1. hexagonal NbMoN2 (P-6m2, #187), (11-20) facet, 5.8 Å thick: DFT-PBE (remark: doubtful: it includes the strain energy of another functional's geometry) surface energy per unit area 2.35 J m⁻²
2. tetragonal ScInN2 (P4/mmm, #123), (1 1 0) facet, 9.2 Å thick: PET-MAD-S 1.6 (machine-learned potential) surface energy per unit area 1.12 J m⁻²
3. L10 PtZn (P4/mmm), (110) surface, 10.2 Å film: revPBE (remark: doubtful: it includes the strain energy of another functional's geometry) surface energy per unit area 1.48 J m⁻²
4. CoAg (P-6m2), (11-20) surface, 5.4 Å film: DFT-PBE surface energy per unit area 1.04 J m⁻²
5. L10 NiPt, (1 1 0) facet, 5.7 Å thick: DFT-PBEsol surface energy per unit area 2.46 J m⁻²
6. rock-salt stannous selenide, (0 0 1) facet, 14.9 Å thick: PW91 (remark: doubtful: it includes the strain energy of another functional's geometry) surface energy per unit area 0.17 J m⁻²
7. monoclinic In6P3Sb2As (Cm, #8), (0 1 0) facet, 6.5 Å thick: PW91 (remark: doubtful: it includes the strain energy of another functional's geometry) surface energy per unit area 0.47 J m⁻²
8. trigonal In3AlN4 (P3m1, #156), (11-20) facet, 3.4 Å thick: CHGNet 0.3.0 (machine-learned potential) surface energy per unit area 0.70 J m⁻²
9. trigonal magnesium tin nitride (P3m1, #156), (11-20) facet, 8.6 Å thick: vdW-DF2 (remark: doubtful: it includes the strain energy of another functional's geometry) surface energy per unit area 1.29 J m⁻²
10. Hf2TaNbC4 (C2/m), (010) surface, 8.1 Å film: DFT-PBE surface energy per unit area 3.33 J m⁻²
11. VTaC2 (P4/mmm), (110) surface, 4.3 Å film: DFT-PBE surface energy per unit area 1.57 J m⁻²
12. monoclinic PtPdTe4 (P21/c, #14), (0 1 0) facet, 6.8 Å thick: DFT-r2SCAN (remark: doubtful: this method may have relaxed the cell to another structure than the given one) surface energy per unit area 0.18 J m⁻²